DFT results

Compound; Space group; System; Functional; Remark; Result
CdN₆; No. 5; ε_[100] = -2.4%, uniaxial; LDA; -; "total energy per atom referenced to zero strain 1.028 meV atom⁻¹; σ_uniaxial (tensile > 0) -1.108 GPa"
WSSe; No. 164; -1.6% biaxial strain parallel to (0001); LDA; -; "total energy per atom referenced to zero strain 8.596 meV atom⁻¹; mean in-plane normal stress in the tension-positive convention -4.689 GPa"
ZrSi₂C₃; No. 44; ε_[010] = +3%, uniaxial; r2SCAN; -; "total energy per atom referenced to zero strain 6.869 meV atom⁻¹; σ_uniaxial (tensile > 0) 5.996 GPa"
Ga₄Al₄TeSe₇; No. 156; ε_[112̄0] = +1%, uniaxial; r²SCAN+D3(BJ); -; "total energy per atom referenced to zero strain 0.706 meV atom⁻¹; σ_uniaxial (tensile > 0) 0.885 GPa"
ScInAlN₃; No. 156; ε_[11̄00] = -2.25%, uniaxial; LDA; -; "total energy per atom referenced to zero strain 6.371 meV atom⁻¹; σ_uniaxial (tensile > 0) -8.742 GPa"
SnGe₇C₄; No. 156; ε_[112̄0] = +0.5%, uniaxial; PET-MAD-S 1.6 (machine-learned potential); -; "total energy per atom referenced to zero strain 0.219 meV atom⁻¹; σ_uniaxial (tensile > 0) 0.915 GPa"
kesterite Cu₂ZnGeTe₄; -; ε_[100] = -2%, uniaxial; r²SCAN+D3(BJ)-ATM; -; "total energy per atom referenced to zero strain 1.582 meV atom⁻¹; σ_uniaxial (tensile > 0) -0.924 GPa"
ScZn₂SbO₆; No. 146; ε_[0001] = +3.6%, uniaxial; MACE-MPA-0 (machine-learned potential); -; "total energy per atom referenced to zero strain 8.115 meV atom⁻¹; σ_uniaxial (tensile > 0) 6.030 GPa"
Mg₃Cu₂In; No. 123; +1.5% biaxial strain parallel to (001); r2SCAN; doubtful: the k-mesh, or the interpolation on it, may be too coarse; "total energy per atom referenced to zero strain 2.020 meV atom⁻¹; mean in-plane normal stress in the tension-positive convention 0.086 GPa"
MgZn₂S₃; No. 156; +1% biaxial strain parallel to (0001); PET-OMat-S (machine-learned potential); -; "total energy per atom referenced to zero strain 1.665 meV atom⁻¹; mean in-plane normal stress in the tension-positive convention 1.244 GPa"
Hf₂GeN; No. 194; +1.2% biaxial strain parallel to (0001); r2SCAN; doubtful; total energy per atom referenced to zero strain 2.614 meV atom⁻¹
MoSTe; No. 8; ε_[010] = +3%, uniaxial; r²SCAN+rVV10; -; "total energy per atom referenced to zero strain 8.812 meV atom⁻¹; σ_uniaxial (tensile > 0) 4.093 GPa"
MgZn₃O₄; No. 115; +3% biaxial strain in (001), no Poisson relaxation; PET-OMat-S (machine-learned potential); -; "total energy per atom referenced to zero strain 17.36 meV atom⁻¹; mean in-plane normal stress in the tension-positive convention 7.062 GPa"
IGZO; No. 160; -4.5% strain along [112̄0], no Poisson relaxation; PET-OMat-S (machine-learned potential); -; "total energy per atom referenced to zero strain 18.98 meV atom⁻¹; σ_uniaxial (tensile > 0) -11.48 GPa"
Li₂AlGaI₈; No. 5; +1.5% strain along [001], no Poisson relaxation; PBEsol; -; "total energy per atom referenced to zero strain 0.234 meV atom⁻¹; σ_uniaxial (tensile > 0) 0.125 GPa"
CaMg2Bi2; P-3m1; +0.75% biaxial strain in the (0001) plane; LDA; -; "total energy per atom referenced to zero strain 0.974 meV atom⁻¹; mean in-plane normal stress in the tension-positive convention 0.710 GPa"